1. alpha-cristobalite SiO₂(101) with mixed OSiMe3/OH termination (2.4 and 2.4 groups/nm², respectively), band of the bend of OH bonded to Si (mixed with the rock of CH3 bonded to Si; 2 modes per cell) at the reacting site before the step O-H* + HfCl4 → O-HfCl3* + HCl, computational cell 1.6 nm² in area: GGA-PBEsol (remark: such values missed their lab check in r2SCAN+rVV10; one of several forms of this termination) harmonic wavenumber (intensity-weighted mean) 846 cm-1